r²SCAN run on NO5SiTm2Y (space group Cmc21) finished: elastic shear modulus = 73 GPa, modulus of elasticity = 191 GPa